{"formula": "Cs6HgBiF2", "sg": "#225", "xc": "DFT (r2SCAN)", "K0 [GPa]": 14}